r2SCAN+D4 run on orthorhombic Zr(CN₂)₂ in No. 60 finished: enthalpy of formation = -0.6 eV per atom
r2SCAN run on CuZn3 in Pnma finished: enthalpy of formation = -0.1 eV per atom [lab value: CuZn3 (phase not stated): formation enthalpy -30.1 kJ/mol (298 K)]
r2SCAN+rVV10 run on trigonal MoTc₄ in No. 164 finished: enthalpy of formation = 0.1 eV per atom
r2SCAN+rVV10 run on tetragonal rubidium tetrabromopalladate in No. 123 finished: enthalpy of formation = -1.3 eV per atom
r2SCAN+rVV10 run on tetragonal Ag₂SiP₂ in No. 122 finished: enthalpy of formation = -0.1 eV per atom
r2SCAN+rVV10 run on orthorhombic indium dibromide in No. 52 finished: enthalpy of formation = -0.9 eV per atom
r2SCAN run on BaI4 in P21 finished: enthalpy of formation = -1.2 eV per atom
r2SCAN run on tetragonal AgCuSe₂ in No. 115 finished: enthalpy of formation = -0.1 eV per atom
r2SCAN run on monoclinic Ca₂TiGeO₆ in No. 14 finished: enthalpy of formation = -3.0 eV per atom
r2SCAN+rVV10 run on orthorhombic P₂O₃S₂ in No. 34 finished: enthalpy of formation = -1.4 eV per atom
r2SCAN run on monoclinic RbGeClF₃ in No. 8 finished: enthalpy of formation = -2.5 eV per atom
r2SCAN+rVV10 run on AgSbSe2 in Fd-3m finished: enthalpy of formation = -0.2 eV per atom [lab value: AgSbSe2 (Fm-3m): formation enthalpy -91 kJ/mol, or -0.236 eV/atom (298 K, EMF)]
PBE run on cubic Ir₂BeGa in No. 225 finished: enthalpy of formation = -0.5 eV per atom
r2SCAN run on tetragonal PaSc₂Zr₄Ir₃ in No. 127 finished: enthalpy of formation = -0.6 eV per atom
r2SCAN+rVV10 run on Rb6OTe2 in P-3m1 finished: enthalpy of formation = -1.2 eV per atom
r2SCAN+rVV10 run on trigonal SrZnSbH in No. 156 finished: enthalpy of formation = -0.8 eV per atom
r2SCAN+D4 run on orthorhombic selenium monochloride in No. 41 finished: enthalpy of formation = -0.2 eV per atom
r2SCAN run on tetragonal calcium perrhenate in No. 126 finished: enthalpy of formation = -2.2 eV per atom
r2SCAN run on CsInSn2Te6 in P1 finished: enthalpy of formation = -0.5 eV per atom
r2SCAN+rVV10 run on tetragonal TlPbTe₂Br₂ in No. 99 finished: enthalpy of formation = -0.6 eV per atom
r2SCAN run on LaAuGeH in P-3m1 finished: enthalpy of formation = -0.7 eV per atom
r2SCAN run on orthorhombic Ti₃O₄F₄ in No. 65 finished: enthalpy of formation = -3.4 eV per atom
r2SCAN run on tetragonal vanadium disilicide in No. 139 finished: enthalpy of formation = -0.4 eV per atom [lab value: VSi2 (P6222): formation enthalpy -30 kcal/mol, or -0.434 eV/atom (298 K)]
PBE run on orthorhombic SrInAl in No. 62 finished: enthalpy of formation = -0.3 eV per atom
vdW-DF3-opt2 run on Ga3As2SCl in Pmn21 finished: enthalpy of formation = -0.6 eV per atom
r2SCAN run on tetragonal NaNi₂As₂ in No. 139 finished: enthalpy of formation = -0.4 eV per atom
r2SCAN run on tetragonal Li₂PdAu in No. 119 finished: enthalpy of formation = -0.5 eV per atom
r2SCAN run on trigonal Sr₂Cl in No. 164 finished: enthalpy of formation = -1.3 eV per atom
HSE06 run on trigonal Sr₂Pb₂Al₂O₇ in No. 164 finished: enthalpy of formation = -2.4 eV per atom
r2SCAN run on orthorhombic ThWB₂ in No. 62 finished: enthalpy of formation = -0.3 eV per atom
r2SCAN+rVV10 run on orthorhombic LiCaP in No. 62 finished: enthalpy of formation = -1.2 eV per atom
PBEsol run on NaOs3O9 in P-3m1 finished: enthalpy of formation = -1.2 eV per atom